According to r²SCAN, LaCo4B [P6/mmm] has a net magnetization of 0.64 T and a spin polarization at EF of -42 %. Experiment gives it a saturation moment per atom of 0.533 μB (CeCo4B type).